{"compound": "amorphous InGaZnO4", "system": "H atom (of a hydroxyl; nearest O at 0.972 and 1.90 Å; its O has Ga at 2.00 Å (which has 5 O), Zn at 2.04 Å (5 O), In at 2.31 Å (5 O)) at interstitial H (charge -1; as a hydroxyl; nearest metals Ga at 2.3 Å, Ga at 2.4 Å, Zn at 2.4 Å, In at 2.6 Å and Zn at 2.7 Å)", "method": "HSE06 on r2SCAN geometries", "remark": "such values missed their lab check, which had only other elements; a learned potential made the glass; it may ionize in a larger cell; metals trap two of the electrons, and in HSE06 such forms are almost never as stable as charge +1; includes a lasting rearrangement of the glass", "electric quadrupole coupling constant C_Q of the ²H nucleus [MHz]": 0.262, "asymmetry parameter of the nuclear quadrupole interaction": 0.02}